Calculated properties

| Formula | Symmetry | Functional | Remark | Formation enthalpy [eV atom⁻¹] |
|---|---|---|---|---|
| Sr2PdAg | #160 | vdW-DF-cx | - | -0.32 |
| Mg2RuIn | #194 | HSE06 hybrid DFT | doubtful: it includes the strain energy of another functional's geometry | -0.09 |
| CsAuF4 | Immm | SevenNet-0 (machine-learned potential) | - | -1.74 |
| ordered Cs0.5Rb0.5ZnBi | #99 | r²SCAN-L | - | -0.31 |
| Hf2GeSb3 | P-4m2 | r2SCAN meta-GGA | - | -0.49 |
| NaAl2BiO6 | #146 | WC | doubtful: it includes the strain energy of another functional's geometry | -2.05 |
| Mg2Cd5Se7 | #160 | SCAN+rVV10 | doubtful: it includes the strain energy of another functional's geometry | -0.88 |
| CuAu-ordered copper aluminum diselenide | - | PET-OMAD-S (machine-learned potential) | - | -0.59 |
| SrPdCl4 | I4/mcm | r2SCAN meta-GGA | - | -1.74 |
| Zr2Cd3 | #129 | HSE06 hybrid DFT | - | -0.14 |
| CSi5 | #119 | GGA-PBEsol | - | 0.23 |
| BaCaHf2O6 | Imm2 | DFT-LDA | doubtful: it includes the strain energy of another functional's geometry | -3.78 |